Calculated properties

crystal; space group; theory; remark; result
MgIr2Ga2; P4/mbm; PBEsol; without LO-TO splitting; top zone-centre optical mode 287 cm^-1
BaAgPO4; P-42c; PBEsol; -; median energy of optical transitions 9.688 eV